| Formula | System | Theory | Remark | Free energy rise between the two structures that determine the ωB97M-V barrier (25 °C) [kJ/mol] |
|---|---|---|---|---|
| aqueous oxidation of the Si-As bond of SiF3-AsH2 (a cluster model of arsenic-doped silicon) by HO2⁻ | stepwise oxidation mechanism, 3 additional explicit waters, etchant concentration 1 mol/L | B3LYP-D4/C-PCM | this method missed its lab check | 22.9 |
| the aqueous cleavage of the Si-N bond of Si(NH2)(OH)2-NH2 (a cluster model of silicon nitride) by HF with H3PO4 | 3 further explicit waters, etchant at 1 mol/L, its parts already together, associative path | B3LYP-D4/C-PCM | this method missed its lab check; ωB97M-V's Si-N barriers are far below those from measured etch rates | 47.4 |